First-principles data

TiZrO<sub>4</sub> (I-4m2) was studied in SevenNet-0 (machine-learned potential), where its volume equals 13 Å³/atom.